Relaxed structures from a DFT study of anatase TiO2 with 1 In for Ti and 1 interstitial H in 16 formula units; lowest arrangement found, stress-free

They can include metastable forms, forms that only their symmetry keeps from distorting, and reference structures, such as a clean host or a free molecule. Many lattices were held, and may come from another functional. Learned potentials proposed many of the starting structures, and made any amorphous part.

A crystal, started in the anatase structure (InTi15HO32), loosely relaxed in PBEsol with the lattice free:
{"group": "Pm", "cell": {"a": 7.554, "b": 7.581, "c": 9.704, "beta": 90.24}, "sites": [["H", "1a", 0.3087, 0, 0.2329], ["In", "1b", 0.4979, 0.5, 0.9973], ["O", "1a", 0.0169, 0, 0.2048], ["O", "1a", 0.2454, 0, 0.5387], ["O", "1a", 0.2459, 0, 0.9512], ["O", "1a", 0.4394, 0, 0.2281], ["O", "1a", 0.4967, 0, 0.7928], ["O", "1a", 0.7453, 0, 0.5425], ["O", "1a", 0.7503, 0, 0.9522], ["O", "1a", 0.9973, 0, 0.7906], ["O", "1b", 0.2344, 0.5, 0.9452], ["O", "1b", 0.2409, 0.5, 0.5389], ["O", "1b", 0.4964, 0.5, 0.7728], ["O", "1b", 0.5032, 0.5, 0.2241], ["O", "1b", 0.7488, 0.5, 0.5358], ["O", "1b", 0.7594, 0.5, 0.9417], ["O", "1b", 0.9815, 0.5, 0.2039], ["O", "1b", 0.9963, 0.5, 0.7822], ["O", "2c", 0.2422, 0.2627, 0.2945], ["O", "2c", 0.2437, 0.2476, 0.7019], ["O", "2c", 0.4958, 0.2518, 0.4601], ["O", "2c", 0.506, 0.2305, 0.059], ["O", "2c", 0.7448, 0.2292, 0.293], ["O", "2c", 0.7493, 0.2477, 0.702], ["O", "2c", 0.9944, 0.2487, 0.4545], ["O", "2c", 0.9962, 0.2487, 0.0442], ["Ti", "1a", 0.2442, 0, 0.745], ["Ti", "1a", 0.4961, 0, 0.9914], ["Ti", "1a", 0.7497, 0, 0.7476], ["Ti", "1a", 0.9976, 0, 0.9981], ["Ti", "1b", 0.2406, 0.5, 0.7428], ["Ti", "1b", 0.7436, 0.5, 0.7404], ["Ti", "1b", 0.9953, 0.5, 0.9957], ["Ti", "2c", 0.2426, 0.251, 0.4998], ["Ti", "2c", 0.5002, 0.2593, 0.2598], ["Ti", "2c", 0.7482, 0.248, 0.501], ["Ti", "2c", 0.9969, 0.2514, 0.2473]]}

A crystal, started in the anatase structure (1 H, 1 In, 32 O and 15 Ti atoms), loosely relaxed in PBEsol with the lattice free:
49
Lattice="7.5525 0.0083 -0.0025 0.0083 7.5671 -0.0063 -0.0033 -0.0077 9.6885" pbc="T T T"
Ti 0.01 3.777 0.007
O 3.829 1.874 0.262
O 0.013 1.885 0.443
O 3.873 5.723 0.377
O 7.553 5.681 0.426
O 3.915 3.877 1.895
O 3.244 7.485 1.935
O 7.437 3.796 1.993
H 2.248 7.507 2.005
O 0.297 7.551 1.971
In 3.817 1.899 2.43
Ti 3.82 5.598 2.403
Ti 0.023 5.659 2.416
Ti 0.022 1.898 2.454
O 5.664 5.881 2.818
O 5.789 1.659 2.942
O 1.891 5.51 2.86
O 1.809 2.045 2.958
O 3.795 5.653 4.398
O 7.552 5.673 4.398
O 0.011 1.901 4.52
O 3.799 1.901 4.595
Ti 1.893 5.648 4.835
Ti 5.672 5.687 4.849
Ti 1.877 1.902 4.904
Ti 5.675 1.892 4.911
O 1.889 7.544 5.248
O 1.883 3.797 5.312
O 5.699 3.803 5.264
O 5.699 7.551 5.305
O 1.9 5.674 6.841
O 5.689 5.675 6.839
O 1.892 1.889 6.887
O 5.695 1.898 6.883
Ti 1.873 7.546 7.216
Ti 5.724 7.558 7.243
Ti 1.895 3.781 7.271
Ti 5.705 3.788 7.251
O 3.789 0.003 7.636
O 0.008 -0.007 7.667
O 0.025 3.788 7.692
O 3.796 3.818 7.658
O 5.699 3.79 9.225
O 1.887 7.522 9.195
O 1.903 3.808 9.278
O 5.709 7.549 9.255
Ti 3.789 0.057 9.513
Ti 3.806 3.864 9.602
Ti 0.035 7.556 9.68

A crystal, started in the anatase structure (InTi15HO32), relaxed in PBEsol with the lattice free:
{"group": "Pm", "cell": {"a": 7.55, "b": 7.62, "c": 9.656, "beta": 90.1}, "sites": [["H", "1b", 0.0761, 0.5, 0.7385], ["In", "1b", 0.253, 0.5, 0.4983], ["O", "1a", 0.0007, 0, 0.4562], ["O", "1a", 0.2514, 0, 0.2956], ["O", "1a", 0.2563, 0, 0.7259], ["O", "1a", 0.5015, 0, 0.0416], ["O", "1a", 0.5034, 0, 0.4539], ["O", "1a", 0.7414, 0, 0.7076], ["O", "1a", 0.7518, 0, 0.2928], ["O", "1a", 0.9998, 0, 0.0431], ["O", "1b", 0.2064, 0.5, 0.7277], ["O", "1b", 0.2519, 0.5, 0.2733], ["O", "1b", 0.5047, 0.5, 0.0398], ["O", "1b", 0.5159, 0.5, 0.4466], ["O", "1b", 0.7525, 0.5, 0.2822], ["O", "1b", 0.7673, 0.5, 0.7054], ["O", "1b", 0.9898, 0.5, 0.4443], ["O", "1b", 0.9982, 0.5, 0.0361], ["O", "2c", 0.2512, 0.2459, 0.9624], ["O", "2c", 0.2564, 0.2351, 0.5586], ["O", "2c", 0.5002, 0.2672, 0.7932], ["O", "2c", 0.504, 0.2478, 0.2046], ["O", "2c", 0.7495, 0.2455, 0.9563], ["O", "2c", 0.7518, 0.2486, 0.5451], ["O", "2c", 0.9988, 0.2432, 0.7952], ["O", "2c", 0.9989, 0.2478, 0.204], ["Ti", "1a", 0.2523, 0, 0.4973], ["Ti", "1a", 0.5037, 0, 0.248], ["Ti", "1a", 0.751, 0, 0.5011], ["Ti", "1a", 0.9996, 0, 0.2488], ["Ti", "1b", 0.0052, 0.5, 0.2408], ["Ti", "1b", 0.5086, 0.5, 0.2438], ["Ti", "1b", 0.7542, 0.5, 0.4977], ["Ti", "2c", 0.2564, 0.2348, 0.7602], ["Ti", "2c", 0.5024, 0.2503, 0.0036], ["Ti", "2c", 0.7526, 0.2496, 0.7483], ["Ti", "2c", 0.9973, 0.2478, 0.0019]]}

A crystal, started in the anatase structure (InTi15HO32), relaxed in r2SCAN+rVV10 with the lattice free:
{"group": "Pm", "cell": {"a": 7.559, "b": 7.628, "c": 9.623, "beta": 90.13}, "sites": [["H", "1b", 0.0769, 0.5, 0.7384], ["In", "1b", 0.2532, 0.5, 0.4985], ["O", "1a", 0.0007, 0, 0.4572], ["O", "1a", 0.2513, 0, 0.2949], ["O", "1a", 0.2615, 0, 0.7258], ["O", "1a", 0.5021, 0, 0.0407], ["O", "1a", 0.5032, 0, 0.4544], ["O", "1a", 0.7387, 0, 0.7081], ["O", "1a", 0.7516, 0, 0.2924], ["O", "1a", 0.9995, 0, 0.0431], ["O", "1b", 0.2055, 0.5, 0.7287], ["O", "1b", 0.2521, 0.5, 0.273], ["O", "1b", 0.5047, 0.5, 0.0398], ["O", "1b", 0.5157, 0.5, 0.4481], ["O", "1b", 0.7523, 0.5, 0.2821], ["O", "1b", 0.7696, 0.5, 0.7061], ["O", "1b", 0.9907, 0.5, 0.4453], ["O", "1b", 0.9983, 0.5, 0.0355], ["O", "2c", 0.2514, 0.2457, 0.9627], ["O", "2c", 0.2551, 0.2357, 0.5576], ["O", "2c", 0.5, 0.2695, 0.7924], ["O", "2c", 0.5038, 0.2479, 0.2051], ["O", "2c", 0.7497, 0.2461, 0.9567], ["O", "2c", 0.752, 0.2487, 0.5445], ["O", "2c", 0.999, 0.248, 0.2047], ["O", "2c", 0.9991, 0.2399, 0.7944], ["Ti", "1a", 0.2526, 0, 0.4974], ["Ti", "1a", 0.5034, 0, 0.2478], ["Ti", "1a", 0.7508, 0, 0.5011], ["Ti", "1a", 0.9994, 0, 0.2491], ["Ti", "1b", 0.0031, 0.5, 0.2416], ["Ti", "1b", 0.5057, 0.5, 0.2445], ["Ti", "1b", 0.7545, 0.5, 0.4971], ["Ti", "2c", 0.2561, 0.2347, 0.7596], ["Ti", "2c", 0.5028, 0.2507, 0.0033], ["Ti", "2c", 0.7522, 0.2498, 0.7483], ["Ti", "2c", 0.998, 0.2477, 0.0018]]}

A crystal, started in the anatase structure (InTi15HO32), relaxed in LDA with the lattice free:
{"group": "Pm", "cell": {"a": 7.49, "b": 7.555, "c": 9.57, "beta": 90.17}, "sites": [["H", "1b", 0.0696, 0.5, 0.7371], ["In", "1b", 0.2536, 0.5, 0.4985], ["O", "1a", 0.0008, 0, 0.0433], ["O", "1a", 0.0014, 0, 0.4572], ["O", "1a", 0.2516, 0, 0.2953], ["O", "1a", 0.2586, 0, 0.7245], ["O", "1a", 0.5016, 0, 0.0409], ["O", "1a", 0.5034, 0, 0.4543], ["O", "1a", 0.7396, 0, 0.708], ["O", "1a", 0.7519, 0, 0.293], ["O", "1b", 0.2017, 0.5, 0.7277], ["O", "1b", 0.2523, 0.5, 0.2727], ["O", "1b", 0.5054, 0.5, 0.0395], ["O", "1b", 0.5161, 0.5, 0.4471], ["O", "1b", 0.7525, 0.5, 0.2828], ["O", "1b", 0.7721, 0.5, 0.7061], ["O", "1b", 0.991, 0.5, 0.4445], ["O", "1b", 0.9981, 0.5, 0.0354], ["O", "2c", 0.2517, 0.246, 0.9628], ["O", "2c", 0.2572, 0.236, 0.5583], ["O", "2c", 0.5004, 0.2702, 0.7929], ["O", "2c", 0.5044, 0.2478, 0.2049], ["O", "2c", 0.75, 0.2449, 0.9564], ["O", "2c", 0.7518, 0.2488, 0.5448], ["O", "2c", 0.9988, 0.2479, 0.2046], ["O", "2c", 0.9992, 0.2406, 0.795], ["Ti", "1a", 0.0001, 0, 0.2493], ["Ti", "1a", 0.2531, 0, 0.4984], ["Ti", "1a", 0.5032, 0, 0.2481], ["Ti", "1a", 0.7514, 0, 0.5009], ["Ti", "1b", 0.0017, 0.5, 0.241], ["Ti", "1b", 0.5048, 0.5, 0.2437], ["Ti", "1b", 0.7548, 0.5, 0.4973], ["Ti", "2c", 0.2555, 0.2358, 0.76], ["Ti", "2c", 0.5033, 0.2503, 0.0032], ["Ti", "2c", 0.752, 0.2496, 0.7484], ["Ti", "2c", 0.9985, 0.2477, 0.0019]]}
